Computed values

G0W0 with spin-orbit coupling run on Ta₂AsO₆F (Imma) finished: calculated electronic band gap = 3.0 eV
r2SCAN+rVV10 run on wurtzite CdSe, (10-10) surface plane finished: E_surf = 0.4 J/m^2
G0W0 from r2SCAN run on Ga₂Sc₅Sb₂ (Cmce) finished: G0W0 quasiparticle lifetime of electrons 2 eV above the Fermi level = 4.1 fs, inelastic mean free path (IMFP) of 2 eV electrons from G₀W₀ = 0.7 nm, inelastic mean free path (IMFP) of 5 eV electrons from G₀W₀ = 0.2 nm, hot-hole lifetime at 2 eV (G0W0) = 5.3 fs, hot-hole inelastic mean free path λh at 2 eV from one-shot GW = 1.1 nm
DFT-r2SCAN run on ZnCaSi (P6₃/mmc), (0001) surface plane finished: workfunction = 1.6 eV
DFT-r2SCAN run on TiThO₄ (I4₁/amd) finished: enthalpy of formation = -3.7 eV atom⁻¹
r2SCAN+U run on V₂CoCaBa₂F₁₄ (C2/c) finished: bulk modulus B = 67 GPa
DFT-r2SCAN run on Ga₂Pr₂Ge (Cmcm) finished: density = 6.84 g/cm^3, energy relative to competing phases = 2 meV per atom, N(EF) = 0.38 per eV per atom
DFT-r2SCAN run on Nb₂Sr₆O₁₁ (P1), (011) surface plane finished: E_surf = 1.0 J/m^2
DFT-HSE06 run on MgCd4Se5 (P3m1) finished: static dielectric constant = 9
r2SCAN+rVV10 run on La₄NCl₅ (C2/m), (100) surface plane finished: ionization potential (IP) = 2.9 eV
DFT-r2SCAN run on YTa2Os3 (P4/mmm) finished: max. atomic moment = 0.21 μB, saturation magnetisation μ_0M_s = 0.00 T, spin polarization ratio at the Fermi energy (absolute value) = 0.00 %, FM stabilisation energy against the most favourable competing order = -13 meV per magnetic atom
Boltzmann equation in r2SCAN+U run on NiLa₂O₄ (P4₂/ncm) (remark: without scattering by spins) finished: κ_lat anisotropy ratio (max/min) at 300 K from BTE calculations using r2SCAN with a Hubbard U correction = 1.05, lowest directional κL at 300 K (r2SCAN+U, phonon BTE) = 2.76 W m-1 K-1, isotropically averaged lattice contribution to the thermal conductivity at 300 K (DFT+U, r2SCAN functional) = 2.81 W m-1 K-1